Calculated properties

GGA-PBEsol gives K2SnPbF6 (space group Pm, No. 6) (remark: doubtful: the cell and its end members may not have kept one structure) a ΔH_mix relative to KSnF3 (P21/m) and KPbF3 (P21/m) of 1.109 meV/atom.